First-principles data

PET-MAD-S 1.6 (machine-learned potential) predicts that Zn2TeS (P-4m2) has a mixing enthalpy with respect to F-43m ZnTe and F-43m ZnS of 65.29 meV atom⁻¹.